First-principles data

Mg3CdO4 (space group I4/mmm), interstitial F by r2SCAN, against HSE06's band edges -> defect's acceptor level, above the valence-band top 0.98 eV, defect's deepest level, from the nearer band edge 0.98 eV
barium thorium phosphide Ba₃Th₂₀P₂₄ (space group P-3m1) by DFT (r2SCAN) -> density 7.50 g/cm³, cohesive energy 6.03 eV/atom, states at Fermi level 0.422 per eV per atom